Relaxed structures from a DFT study of La on Si's site in SiC (P63mc); 4H polytype, quasi-cubic (k) Si site, neutral

They can include metastable forms, forms that only their symmetry keeps from distorting, and reference structures, such as a clean host or a free molecule. Many lattices were held, and may come from another functional.

A supercell with the defect (36 C, 1 La and 35 Si atoms, net moment 1 μB), relaxed in r2SCAN:
72
Lattice="9.228 0 0 4.614 7.9917 0 0 0 10.0714" pbc="T T T"
Si 4.613 2.647 0.006
Si 6.201 5.248 0.004
Si 12.251 5.248 0.005
La 4.61 7.817 0
C 3.061 0.006 1.893
C 6.166 0.006 1.892
C 4.613 2.665 1.891
C 7.696 2.666 1.894
C 10.757 2.666 1.894
C 9.227 5.339 1.872
C 6.14 5.352 1.887
C 12.314 5.352 1.887
C 9.227 0.028 2.299
Si 3.071 1.782 2.525
Si 6.154 1.782 2.525
Si 4.613 4.439 2.521
Si 7.693 4.447 2.509
Si 10.761 4.447 2.509
Si 9.227 7.113 2.511
Si 9.227 1.803 2.615
Si 6.162 7.116 2.619
Si 12.292 7.116 2.619
C 3.072 1.776 4.418
C 6.154 1.776 4.418
C 4.613 4.439 4.411
C 7.696 4.441 4.389
C 10.758 4.442 4.389
C 9.227 7.103 4.396
C 9.227 1.814 4.492
C 6.181 7.084 4.488
C 12.272 7.084 4.488
Si 4.613 2.661 5.042
Si 7.687 2.682 5.046
Si 10.767 2.682 5.046
Si 6.17 5.308 5.031
Si 9.227 5.33 5.023
Si 12.283 5.308 5.031
Si 4.613 7.991 5.05
Si 7.707 7.988 5.048
Si 10.746 7.988 5.048
C 4.613 2.656 6.937
C 7.687 2.679 6.907
C 10.766 2.678 6.908
C 6.179 5.29 6.89
C 9.226 5.325 6.914
C 12.274 5.29 6.89
C 7.709 7.983 6.912
C 10.743 7.983 6.911
C 4.612 7.968 6.996
Si 1.588 0.915 7.531
Si 7.636 0.915 7.531
Si 9.227 3.548 7.544
Si 4.612 6.116 7.452
Si 7.687 6.213 7.535
Si 10.766 6.213 7.535
Si 4.612 0.879 7.571
Si 3.068 3.535 7.561
Si 6.157 3.535 7.562
C 4.612 5.694 9.247
C 1.788 1.048 9.331
C 7.436 1.049 9.33
C 9.227 3.559 9.442
C 7.673 6.224 9.436
C 10.779 6.224 9.436
C 4.612 0.874 9.463
C 3.069 3.528 9.455
C 6.156 3.529 9.455
Si 3.103 0.025 10.067
Si 6.122 0.025 10.066
Si 1.544 2.676 10.069
Si 7.68 2.676 10.069
Si 9.226 5.336 10.061

A supercell with the defect (128 C, 1 La and 127 Si atoms, net moment 1 μB), relaxed in r2SCAN:
256
Lattice="12.304 0 0 6.152 10.6556 0 0 0 20.1428" pbc="T T T"
Si 4.617 2.666 -0.001
Si 7.69 2.661 -0.001
Si 6.149 5.304 -0.001
Si 9.243 5.317 0.008
Si 12.302 5.33 0
Si 15.365 5.323 0.009
Si 7.747 7.884 0.001
Si 16.85 7.891 0.001
Si 10.764 7.995 -0.001
Si 13.834 7.993 -0.001
Si 12.307 10.654 0.008
C 3.066 0.008 1.891
C 6.151 0.002 1.895
C 9.233 0.005 1.892
C 4.612 2.667 1.89
C 7.691 2.666 1.89
C 10.768 2.669 1.896
C 13.839 2.671 1.895
C 6.151 5.332 1.887
C 9.227 5.337 1.894
C 12.302 5.334 1.891
C 15.378 5.338 1.895
C 7.678 8.009 1.887
C 10.761 8 1.889
C 13.842 7.999 1.889
C 16.924 8.009 1.887
C 12.303 0.028 2.281
Si 3.072 1.786 2.529
Si 6.152 1.781 2.522
Si 9.233 1.782 2.529
Si 4.612 4.444 2.522
Si 7.691 4.442 2.522
Si 10.766 4.445 2.528
Si 13.842 4.448 2.529
Si 6.15 7.107 2.527
Si 9.228 7.112 2.528
Si 12.303 7.11 2.521
Si 15.377 7.113 2.529
Si 10.764 9.777 2.526
Si 13.843 9.776 2.526
Si 12.304 1.81 2.606
Si 7.702 9.781 2.614
Si 16.904 9.782 2.608
C 3.073 1.782 4.426
C 6.153 1.783 4.416
C 9.234 1.781 4.426
C 4.616 4.446 4.416
C 7.691 4.446 4.416
C 10.764 4.451 4.421
C 13.846 4.452 4.422
C 6.153 7.114 4.423
C 9.228 7.109 4.419
C 12.305 7.112 4.415
C 15.381 7.109 4.42
C 10.769 9.775 4.42
C 13.841 9.775 4.42
C 12.306 1.83 4.487
C 7.725 9.755 4.486
C 16.887 9.755 4.483
Si 6.152 0.007 5.041
Si 12.304 0.012 5.03
Si 4.614 2.669 5.042
Si 7.691 2.668 5.042
Si 6.152 5.332 5.042
Si 9.227 5.333 5.042
Si 12.304 5.335 5.042
Si 15.382 5.333 5.042
Si 10.766 7.998 5.041
Si 13.841 7.998 5.041
Si 3.089 0.006 5.068
Si 9.216 0.005 5.067
Si 10.762 2.683 5.069
Si 13.847 2.684 5.069
Si 7.696 7.988 5.067
Si 16.912 7.989 5.067
C 3.082 0.007 6.946
C 6.152 0.005 6.929
C 9.221 0.007 6.946
C 12.304 0.004 6.932
C 1.545 2.672 6.948
C 4.615 2.668 6.93
C 7.688 2.668 6.93
C 10.758 2.672 6.948
C 3.078 5.33 6.93
C 6.152 5.329 6.929
C 9.225 5.33 6.929
C 12.304 5.331 6.928
C 4.614 7.987 6.945
C 7.689 7.987 6.945
C 10.765 7.995 6.927
C 13.842 7.995 6.927
Si 1.536 0.89 7.565
Si 4.616 0.893 7.566
Si 7.686 0.892 7.566
Si 10.766 0.89 7.564
Si 3.079 3.555 7.567
Si 6.151 3.553 7.559
Si 9.223 3.555 7.567
Si 12.303 3.555 7.565
Si 4.614 6.214 7.566
Si 7.688 6.214 7.566
Si 10.764 6.217 7.556
Si 13.842 6.217 7.556
Si 6.151 8.884 7.563
Si 9.227 8.881 7.563
Si 12.303 8.883 7.556
Si 15.378 8.881 7.563
C 10.762 6.214 9.448
C 13.84 6.214 9.448
C 12.301 8.879 9.447
C 1.535 0.886 9.456
C 4.613 0.888 9.456
C 7.686 0.888 9.456
C 10.764 0.886 9.456
C 6.15 3.55 9.451
C 3.076 3.55 9.456
C 9.223 3.55 9.456
C 12.302 3.551 9.455
C 4.613 6.212 9.455
C 7.687 6.212 9.455
C 6.15 8.878 9.455
C 9.226 8.878 9.453
C 15.377 8.878 9.453
Si 3.075 -0.001 10.075
Si 6.151 0 10.074
Si 9.227 -0.001 10.075
Si 1.537 2.662 10.075
Si 4.614 2.663 10.076
Si 7.687 2.663 10.077
Si 10.765 2.662 10.076
Si 3.075 5.326 10.073
Si 6.151 5.324 10.075
Si 9.226 5.326 10.073
Si 12.302 5.328 10.07
Si 4.613 7.99 10.073
Si 7.688 7.99 10.073
Si 10.766 7.99 10.069
Si 13.839 7.99 10.069
Si 6.151 10.654 10.075
C 1.536 2.66 11.962
C 4.615 2.661 11.961
C 7.689 2.661 11.961
C 10.767 2.66 11.962
C 3.075 5.324 11.955
C 6.152 5.322 11.959
C 9.228 5.323 11.956
C 12.303 5.327 11.953
C 4.612 7.989 11.959
C 7.691 7.989 11.959
C 10.768 7.989 11.952
C 13.839 7.989 11.952
C 6.152 10.652 11.96
C 9.228 10.652 11.961
C 12.304 10.654 11.957
C 15.38 10.652 11.961
Si 3.078 1.775 12.588
Si 6.153 1.774 12.591
Si 9.227 1.774 12.589
Si 12.304 1.769 12.593
Si 4.614 4.437 12.589
Si 7.691 4.437 12.589
Si 10.768 4.439 12.583
Si 13.841 4.44 12.582
Si 6.152 7.098 12.582
Si 9.233 7.099 12.578
Si 12.304 7.102 12.584
Si 15.375 7.099 12.578
Si 7.688 9.767 12.589
Si 10.769 9.764 12.583
Si 13.84 9.764 12.583
Si 16.921 9.767 12.59
C 3.079 1.774 14.478
C 6.154 1.773 14.485
C 9.229 1.773 14.479
C 12.306 1.766 14.49
C 4.614 4.436 14.482
C 7.693 4.436 14.482
C 10.771 4.44 14.47
C 13.84 4.442 14.468
C 6.154 7.097 14.471
C 9.24 7.095 14.464
C 12.305 7.101 14.476
C 15.37 7.096 14.463
C 7.691 9.764 14.485
C 10.773 9.761 14.471
C 13.84 9.761 14.471
C 16.923 9.765 14.485
Si 4.614 2.659 15.107
Si 7.693 2.659 15.108
Si 10.767 2.667 15.093
Si 13.843 2.67 15.089
Si 6.153 5.322 15.101
Si 9.234 5.321 15.097
Si 12.304 5.326 15.1
Si 15.375 5.323 15.096
Si 7.705 7.976 15.072
Si 10.77 7.987 15.098
Si 13.839 7.987 15.097
Si 16.904 7.976 15.071
Si 6.155 10.647 15.131
Si 9.238 10.648 15.089
Si 12.306 10.65 15.101
Si 15.373 10.648 15.091
C 7.718 7.959 16.944
C 16.887 7.959 16.941
C 4.612 2.659 16.997
C 7.693 2.657 16.998
C 10.768 2.677 16.964
C 13.841 2.683 16.959
C 6.152 5.319 16.992
C 9.236 5.318 16.983
C 12.303 5.327 16.989
C 15.372 5.32 16.981
C 10.768 7.986 16.988
C 13.838 7.986 16.987
C 9.249 10.642 16.962
C 12.306 10.649 16.986
C 15.363 10.64 16.964
C 6.156 10.635 17.068
Si 6.148 8.774 17.516
Si 1.607 0.927 17.595
Si 4.622 0.88 17.624
Si 7.685 0.878 17.626
Si 10.703 0.917 17.606
Si 6.152 3.541 17.626
Si 9.232 3.548 17.626
Si 12.303 3.548 17.613
Si 3.073 3.553 17.625
Si 4.601 6.194 17.609
Si 7.7 6.192 17.607
Si 10.766 6.211 17.62
Si 13.839 6.211 17.62
Si 9.227 8.876 17.601
Si 12.302 8.877 17.619
Si 15.376 8.874 17.602
C 6.137 8.338 19.318
C 10.5 1.04 19.406
C 1.836 1.081 19.396
C 4.664 0.885 19.519
C 7.647 0.882 19.52
C 6.153 3.542 19.519
C 3.099 3.595 19.52
C 9.212 3.583 19.522
C 12.303 3.551 19.512
C 4.588 6.153 19.508
C 7.711 6.152 19.507
C 10.763 6.22 19.518
C 13.837 6.218 19.518
C 9.206 8.889 19.505
C 12.298 8.879 19.517
C 15.385 8.881 19.506
Si 3.139 0.035 20.134
Si 9.179 0.027 20.132
Si 1.578 2.715 20.136
Si 10.733 2.692 20.134
La 6.201 10.495 20.114

A supercell with the defect (36 C, 1 La and 35 Si atoms, net moment 1 μB), relaxed in HSE06 with r2SCAN's correction to the forces for the k-mesh:
72
Lattice="9.2062 0 0 4.6031 7.9728 0 0 0 10.0483" pbc="T T T"
Si 3.094 0.024 -0.001
Si 6.106 0.024 -0.001
Si 4.6 2.64 0.009
Si 7.661 2.67 0.002
Si 10.745 2.67 0.002
Si 6.19 5.234 0.012
Si 12.216 5.234 0.012
C 3.054 0.005 1.892
C 6.152 0.005 1.892
C 4.603 2.659 1.89
C 7.679 2.66 1.893
C 10.733 2.66 1.893
C 6.127 5.339 1.888
C 9.206 5.327 1.871
C 12.285 5.339 1.888
C 9.206 0.025 2.286
Si 3.067 1.78 2.522
Si 6.144 1.78 2.522
Si 4.606 4.431 2.519
Si 7.679 4.439 2.507
Si 10.739 4.439 2.507
Si 9.209 7.098 2.508
Si 9.209 1.799 2.611
Si 6.149 7.102 2.616
Si 12.268 7.102 2.616
C 3.072 1.778 4.411
C 6.146 1.778 4.411
C 4.609 4.435 4.404
C 7.686 4.437 4.382
C 10.739 4.437 4.382
C 9.212 7.092 4.389
C 9.212 1.815 4.484
C 6.174 7.074 4.481
C 12.25 7.074 4.481
Si 0.003 0.002 5.038
Si 3.09 0 5.039
Si 6.121 0 5.039
Si 4.606 2.658 5.034
Si 7.672 2.679 5.037
Si 10.746 2.679 5.037
Si 6.16 5.299 5.021
Si 9.209 5.321 5.015
Si 12.258 5.299 5.021
C 4.604 2.65 6.924
C 7.671 2.673 6.895
C 10.742 2.673 6.895
C 6.167 5.277 6.877
C 9.207 5.313 6.903
C 12.246 5.277 6.877
C 7.694 7.965 6.899
C 10.719 7.965 6.899
C 4.604 7.95 6.983
Si 4.601 6.1 7.432
Si 1.584 0.911 7.514
Si 7.618 0.911 7.514
Si 3.06 3.524 7.549
Si 6.142 3.524 7.549
Si 9.204 3.538 7.531
Si 7.669 6.197 7.521
Si 10.74 6.197 7.521
Si 4.601 0.876 7.558
C 4.597 5.666 9.229
C 1.78 1.042 9.312
C 7.414 1.042 9.312
C 4.597 0.868 9.445
C 3.058 3.517 9.436
C 6.136 3.517 9.436
C 9.2 3.548 9.423
C 7.651 6.207 9.418
C 10.749 6.207 9.418
Si 9.203 5.323 10.041
La 4.6 7.797 10.035

A supercell with the defect (36 C, 1 La and 35 Si atoms, net moment 1 μB), relaxed in PBEsol with r2SCAN's correction to the forces for the k-mesh:
72
Lattice="9.2371 0 0 4.6185 7.9995 0 0 0 10.0796" pbc="T T T"
Si 4.615 2.647 0.008
Si 7.695 2.673 0.002
Si 10.772 2.673 0.002
La 4.615 7.804 0.041
C 3.064 0.007 1.895
C 6.173 0.007 1.895
C 4.618 2.668 1.895
C 7.705 2.671 1.899
C 10.769 2.671 1.899
C 9.237 5.347 1.874
C 6.144 5.36 1.886
C 12.33 5.36 1.886
C 9.237 0.038 2.332
Si 3.078 1.788 2.53
Si 6.164 1.788 2.53
Si 4.621 4.447 2.524
Si 7.702 4.458 2.509
Si 10.777 4.458 2.509
Si 9.24 7.123 2.514
Si 9.24 1.828 2.626
Si 6.183 7.12 2.624
Si 12.297 7.12 2.624
C 3.082 1.786 4.424
C 6.168 1.786 4.424
C 4.625 4.451 4.416
C 7.711 4.455 4.391
C 10.776 4.455 4.391
C 9.243 7.119 4.4
C 9.243 1.827 4.503
C 6.194 7.1 4.495
C 12.293 7.1 4.495
Si 4.622 2.669 5.05
Si 6.18 5.316 5.038
Si 9.24 5.341 5.029
Si 12.3 5.316 5.038
Si 0.003 0.007 5.054
Si 3.102 0.003 5.055
Si 6.142 0.003 5.055
Si 7.696 2.693 5.055
Si 10.784 2.693 5.055
C 4.619 2.659 6.946
C 7.696 2.68 6.919
C 10.779 2.68 6.919
C 6.189 5.295 6.897
C 9.238 5.33 6.921
C 12.286 5.295 6.897
C 7.718 7.992 6.921
C 10.758 7.992 6.921
C 4.619 7.975 6.994
Si 1.58 0.908 7.536
Si 7.654 0.908 7.536
Si 4.617 6.122 7.465
Si 7.694 6.216 7.543
Si 10.776 6.216 7.543
Si 4.617 0.88 7.581
Si 3.073 3.537 7.575
Si 6.16 3.537 7.575
Si 9.235 3.549 7.553
C 4.612 5.708 9.247
C 1.768 1.033 9.345
C 7.455 1.033 9.345
C 7.676 6.223 9.444
C 10.784 6.223 9.444
C 4.612 0.868 9.474
C 3.062 3.517 9.469
C 6.162 3.517 9.469
C 9.23 3.559 9.451
Si 3.1 0.016 10.076
Si 6.13 0.016 10.076
Si 3.032 5.251 10.076
Si 6.197 5.251 10.076
Si 9.233 5.34 10.069
